* hydroxylated m-HfO2(-111) slab with 2.3 singly coordinated and 2.3 bridge-bonded OH groups per nm² of surface, Se atom (bonded to 2 H, and to Hf of the surface) of intact adsorbed H2Se, 0.76 nm⁻² coverage: r2SCAN on r2SCAN+rVV10 geometries (remark: at best metastable, as a reacted form is lower) Bader charge of Se (ground state) 0.18 e, Bader charge of Se (with the core hole, counting its charge) 0.29 e, adsorbate's gain of Bader electrons with the core hole (which overstates the charge transfer) 0.20
* gallium(III) arsenide (GaAs), Zn(Ga)-Se(As), charge 0, atom: Se with 3 Ga at 2.52 to 2.53 Å and 1 Zn at 2.58 Å, part of the defect: r2SCAN Bader charge of Se (ground state) -0.75 e